At the transition-state theory on optB88-vdW//r2SCAN+rVV10 (no better than guessing on published processes) level, the initial uptake of bis(cyclopentadienyl)dimethylhafnium with no inhibitor on clean Cu(111) surface versus an a-Al2O3 surface with 7.2 OH groups per nm² (partial pressure of the precursor: 10 Pa) (remark: r2SCAN+rVV10 missed its lab check on sticking probabilities; first steps on ideal surfaces, not a film's selectivity; one patch of a glass that a learned potential made; the limits are for a further step that takes 1 s or no time; the slab has a lower form; this approach missed its lab check on selectivity; uptake on Cu(111) may be too high) shows a lower limit of log10 r_uptake(Cu(111)) − log10 r_uptake(Al2O3) at 150 °C of -11.8, a lower limit of log10 r_uptake(Cu(111)) − log10 r_uptake(Al2O3) at 250 °C of -10.9, a lower limit of log10 r_uptake(Cu(111)) − log10 r_uptake(Al2O3) at 350 °C of -9.8, an upper limit of log10 of the uptake rate on Cu(111) over that on Al2O3 at 150 °C of -6.1, an upper limit of log10 of the uptake rate on Cu(111) over that on Al2O3 at 250 °C of -6.0 and an upper limit of log10 of the uptake rate on Cu(111) over that on Al2O3 at 350 °C of -5.7.